Calculated properties

NiCu4Zn5 in P4/mmm was studied in r2SCAN, where its resistivity times mean free path along worst axis equals 9.49 ×10⁻¹⁶ Ω m².
Gd₃K₃P₄S₁₆ in C2/c was studied in r2SCAN+rVV10, where its hole mass (along a) equals 3.2 m_e, its hole mass (along b) equals 9.2 m_e and its hole mass (along c) equals 12 m_e.